cubic Y2O3 [Ia-3], Ge on Y's site, charge -1, on the Y site with 6 O at 2.28 Å by DFT (r2SCAN) (remark: such values missed their lab check, which had only other elements) -> Y 3d ΔBE (initial state, defective minus perfect crystal, 2-atom average at 4.2 Å from the defect center) -0.44 eV